DFT results

formula & symmetry & case & theory & remark & result \\
\hline
HfTaNbC3 & I4mm & (110) surface, 9.0 Å film & r2SCAN & doubtful & E_vac − EF 3.36 eV \\
trigonal Sc2AlN3 & P-3m1 & (10-10) surface plane, 10.8-Å-thick slab & PBEsol & - & electron affinity χ 3.07 eV \\